[r2SCAN+rVV10] Ni2Pt [Cmcm]: theoretical E_gap = 0.00 eV